[HSE06 on r2SCAN geometries] a-InGaZnO₄ obtained at a quenching rate of 270 K ps⁻¹, O atom (bonded to 1 Ga and 3 Zn; 2.89 Å from the defect) at an O vacancy holding two H (charge +2; as one H on metal and a hydroxyl; the missing O was bonded to 3 Zn; nearest metals Zn at 1.8 Å, Zn at 2.2 Å, Zn at 2.5 Å, Zn at 3.2 Å and In at 3.7 Å) (remark: such values missed their lab check; a learned potential made the glass; the sign means little, as η is near 1): ¹⁷O C_Q = -3.70 MHz